aluminum substituting for a threefold-coordinated silicon atom bonded to three nitrogen atoms close to the interface of SiO2 on Si3N4, 2.0 Å into the a-Si3N4 from interface 1
functional: TASK
remark: one site in one model; the glass itself may hold the carrier; the same calculation in HSE06 missed its lab check
-1/-3 CTL referenced to the VBM of amorphous Si3N4: 3.86 eV